rev-vdW-DF2//r2SCAN+rVV10 run on SF6 on free-standing monolayer MoS2 with 1/16 of the top-layer S atoms removed, coverage 0.72 per nm², intact (remark: not checked against measurements) finished: E_ads (negative for stable adsorption) = -0.24 eV
ωB97M-V//r2SCAN+rVV10 run on SiH4 on anatase TiO2(101) fluorinated to 5.2 nm⁻² terminal F plus 5.2 nm⁻² bridging F, coverage 0.86 per nm², intact (remark: not checked against measurements) finished: E_ads (negative for stable adsorption) = -0.20 eV
RPBE-D3//r2SCAN+rVV10 run on SiCl4 on an amorphous Ta2O5 film surface with [OH] = 4.7 nm⁻², coverage 0.79 per nm², intact (remark: not checked against measurements; one small patch, and a learned potential made the glass; the surface is metastable, as it has a lower form; at best metastable, as a reacted form is lower in r2SCAN+rVV10) finished: E_ads (negative for stable adsorption) = -0.67 eV
RPBE-D3//r2SCAN+rVV10 run on atomic Cl adsorbed on α-cristobalite SiO2(101) with 4.9 Cl per nm², coverage 0.61 per nm² (remark: not checked against measurements) finished: E_ads (negative for stable adsorption) = -0.30 eV, adsorption energy relative to ½ Cl2 = 0.99 eV
rev-vdW-DF2 run on acetic acid adsorbed on bare Al(111), coverage 0.91 per nm², intact (remark: the same calculation in r2SCAN+rVV10 missed its lab check) finished: E_ads (negative for stable adsorption) = -0.93 eV
r2SCAN+rVV10 run on WF6 adsorbed on hydroxylated bixbyite Y2O3(111), with 3.1 bridging OH per nm², coverage 0.52 per nm², intact (remark: not checked against measurements; a bond of the surface opens) finished: E_ads (negative for stable adsorption) = -3.56 eV
r2SCAN+rVV10//rev-vdW-DF2 run on adsorbed HF on Rh(111) with preadsorbed F at 13.9 atoms/nm², 1.01 nm² cell (remark: the same calculation in rev-vdW-DF2 missed its lab check on clean surfaces; an adsorbed state may be short-lived; the slab's lower magnetic state isn't used) finished: adsorption energy (negative values indicate binding) = -0.26 eV, adsorption energy relative to that on the clean surface (positive = destabilized) = -0.02 eV
RPA@PBEsol//r2SCAN+rVV10 run on NH3 adsorbed on Si(111), with one OH on each top Si atom, coverage 0.87 per nm², intact (remark: not checked against measurements; an idealized termination) finished: E_ads (negative for stable adsorption) = -0.58 eV
rev-vdW-DF2//r2SCAN+rVV10 run on Zr(NMe2)4 adsorbed on Si0.5Ge0.5(100), with OH on each dimer's Si and H on its Ge, on alternate sides of the row, coverage 0.82 per nm², intact (remark: not checked against measurements; one random arrangement of the alloy; at best metastable, as a reacted form is lower in r2SCAN+rVV10) finished: E_ads (negative for stable adsorption) = -1.10 eV
RPBE//rev-vdW-DF2 run on adsorbed BH3 on Ru(0001) with preadsorbed Cl at 5.9 atoms/nm², 1.02 nm² cell (remark: the same calculation in rev-vdW-DF2 missed its lab check on clean surfaces) finished: adsorption energy (negative values indicate binding) = -1.55 eV, adsorption energy relative to that on the clean surface (positive = destabilized) = 0.82 eV
r2SCAN+rVV10 run on aniline adsorbed on bare hexagonal La2O3(0001), coverage 0.83 per nm², intact finished: E_ads (negative for stable adsorption) = -1.16 eV
rev-vdW-DF2//r2SCAN+rVV10 run on Ta(NtBu)(NEt2)3 adsorbed on hydroxylated monoclinic HfO2(-111), with 2.3 terminal OH, 2.3 bridging OH and 2.3 H2O per nm², coverage 0.57 per nm², intact (remark: not checked against measurements) finished: E_ads (negative for stable adsorption) = -1.10 eV
vdW-DF2 run on HfCl4 adsorbed on Co(0001), with a full layer of H in fcc hollows, coverage 1.19 per nm², intact (remark: not checked against measurements) finished: E_ads (negative for stable adsorption) = -0.42 eV
ωB97M-V//r2SCAN+rVV10 run on AlMe2Cl adsorbed on amorphous Al2O3 with 7.2 F per nm², coverage 0.90 per nm², intact (remark: not checked against measurements; one small patch, and a learned potential made the glass; counts from the monomer, though the vapour can be largely dimers; the surface is metastable, as it has a lower form; a bond of the surface opens) finished: E_ads (negative for stable adsorption) = -1.96 eV
optB88-vdW//rev-vdW-DF2 run on SiH3N(C(CH3)(NCH3))(CH3) adsorbed on Sc/Si-terminated ScSi(010) (axes c < a < b) (remark: the same calculation in rev-vdW-DF2 missed its lab check) finished: adsorption energy (negative values indicate binding) = -2.46 eV, formation energy with CH4(g), NH3(g), SiH4(g) and H2(g) as reference species = 1.71 eV
r2SCAN+rVV10//rev-vdW-DF2 run on atomic I on the Si-terminated MoSi2(112) surface (tetragonal phase) (remark: the same calculation in rev-vdW-DF2 missed its lab check) finished: adsorption energy (negative values indicate binding) = -2.79 eV, E_form using HI gas and H2 gas as references = -1.70 eV